{"compound": "clean NiSi(010) (Pnma setting, b the shortest axis)", "system": "I atom (bonded to Si, and to Si of the surface) of intact adsorbed SiI4, surface concentration Γ = 0.89 nm⁻²", "method": "r2SCAN ΔSCF on r2SCAN+rVV10 geometries", "remark": "not checked against measurements; the thin slab distorts; the surface is metastable, as it has a lower form; partly dissociated, with a bond stretched by over 18%; at best metastable, as a reacted form is lower", "core-level I 3d5/2 binding-energy shift (relative to I bonded to Si in gaseous SiI4, after adding the adsorbate-free surface's work function) [eV]": -1.96, "initial-state part of the I 3d5/2 shift (relative to I bonded to Si in gaseous SiI4, after adding the adsorbate-free surface's work function) [eV]": 0.70, "final-state (screening) part of the I 3d5/2 shift (relative to I bonded to Si in gaseous SiI4, after adding the adsorbate-free surface's work function) [eV]": -2.66}
{"compound": "bare TiN(100)", "system": "I atom (in H2ISi; bonded to Si, and to Ti of the surface) of the adsorbed product of the step SiH2I2 → SiH2I* + I*, coverage 0.86 per nm²", "method": "RPBE ΔSCF on r2SCAN+rVV10 geometries", "remark": "not checked against measurements; the program warned about the relaxation's electronic state; the product may have lower forms", "core-level I 3d5/2 binding-energy shift (relative to I bonded to Si in gaseous SiH2I2, after adding the adsorbate-free surface's work function) [eV]": -3.75}
{"compound": "bare Ge(100) in the p(2×2) buckled-dimer reconstruction", "system": "I atom (bonded to Ge of the surface; one of 2 alike) of reacted SiI4 (split into I2Si (on Ge) and 2 × I (on Ge)), surface concentration Γ = 0.78 nm⁻²", "method": "r2SCAN ΔSCF on r2SCAN+rVV10 geometries", "remark": "not checked against measurements; other products may be lower", "core-level I 3d5/2 binding-energy shift (relative to I bonded to Si in gaseous SiI4) [eV]": -2.62, "initial-state part of the I 3d5/2 shift (relative to I bonded to Si in gaseous SiI4) [eV]": -0.75, "final-state (screening) part of the I 3d5/2 shift (relative to I bonded to Si in gaseous SiI4) [eV]": -1.87}
{"compound": "bare, unpassivated (1̄11) surface of the monoclinic polymorph of ZrO₂", "system": "I atom (bonded to Zr of the surface; accepting an H bond from O) of reacted HI (split into I (on Zr) and H (on O)), surface concentration Γ = 0.75 nm⁻²", "method": "PBEsol ΔSCF on r2SCAN+rVV10 geometries", "remark": "not checked against measurements; other products may be lower", "core-level I 3d5/2 binding-energy shift (relative to I bonded to H in gaseous HI) [eV]": -3.45}